[HSEsol] rock-salt sodium chloride (space group Fm-3m, #225), (110)-oriented surface, 21.8 Å thick layer: IP = 7.3 eV [experimental value: NaCl (Fm-3m): ionisation energy 8.54 eV (photoelectric threshold)]